DFT results

When n-type conduction in Mg₃Sn(CO₃)₄ (R32, no. 155) is calculated with r2SCAN + spin-orbit coupling, the Seebeck coefficient at 600 K and a carrier concentration of 1e+18 cm⁻³ is -711 μV/K, the Seebeck coefficient at 600 K and a carrier concentration of 1e+19 cm⁻³ is -512 μV/K, the Seebeck coefficient at 600 K and a carrier concentration of 1e+20 cm⁻³ is -316 μV/K and the Seebeck coefficient at 600 K and a carrier concentration of 1e+21 cm⁻³ is -138 μV/K.
We ran r2SCAN + spin-orbit coupling on hole carriers in Pr₂Ti₂O₅S₂ (I4/mmm, no. 139) (remark: The undoped crystal's own electrons and holes change the coefficient by 10 μV/K or more up to 10¹⁸ per cm³ at 900 K, and the second set's often at heavier doping and lower temperature too. Those values hang on the gap, and on giving electrons and holes the same relaxation time. r2SCAN usually makes a gap too narrow. In the DFT code and without spin-orbit coupling, HSE06 gives these bands a gap of 2.05 eV) and found that its Seebeck coefficient at 600 K and a carrier concentration of 1e+18 cm⁻³ is 574 μV/K, its Seebeck coefficient at 600 K and a carrier concentration of 1e+19 cm⁻³ is 377 μV/K, its Seebeck coefficient at 600 K and a carrier concentration of 1e+20 cm⁻³ is 192 μV/K and its Seebeck coefficient at 600 K and a carrier concentration of 1e+21 cm⁻³ is 99 μV/K.
We ran HSE06 + spin-orbit coupling on hole carriers in Na₂UW₂O₁₀ (P1̄, no. 2) (remark: The holes are so heavy that they may hop rather than move in bands, which the calculation assumes) and found that its Seebeck coefficient at 600 K and a carrier concentration of 1e+18 cm⁻³ is 734 μV/K, its Seebeck coefficient at 600 K and a carrier concentration of 1e+19 cm⁻³ is 535 μV/K, its Seebeck coefficient at 600 K and a carrier concentration of 1e+20 cm⁻³ is 337 μV/K and its Seebeck coefficient at 600 K and a carrier concentration of 1e+21 cm⁻³ is 138 μV/K.
When n-type conduction in CaMg₂F₆ (C2/m, no. 12) is calculated with HSE06 + spin-orbit coupling, the Seebeck coefficient at 600 K and a carrier concentration of 1e+18 cm⁻³ is -513 μV/K, the Seebeck coefficient at 600 K and a carrier concentration of 1e+19 cm⁻³ is -317 μV/K and the Seebeck coefficient at 600 K and a carrier concentration of 1e+20 cm⁻³ is -139 μV/K.